Computed values

PBE+D3(BJ) gives a 2D form of ordered InSe0.75S0.25 (space group Cm, no. 8) (1 layer) an E_form of -0.45 eV/atom.
optB88-vdW gives Zr2CN (space group R-3m, no. 166) (remark: doubtful: it includes the strain energy of another functional's geometry) an E_form of -1.57 eV/atom.